First-principles data

1. α-cristobalite SiO2(101) with a trimethylsiloxy grafting density of 2.4 nm⁻² and 2.4 OH groups per nm², band of the rock of CH3 bonded to Si (mixed with the motion of the slab's own bonds; 4 modes per cell) at the reacting site before the step O-H* + SiMe3(NMe2) → O-SiMe3* + HNMe2, cell area 1.6 nm²: rev-vdW-DF2 (remark: such values missed their lab check in r2SCAN+rVV10; one of several forms of this termination; less sure, as it couples to atoms that were held) intensity-weighted mean harmonic frequency 775 1/cm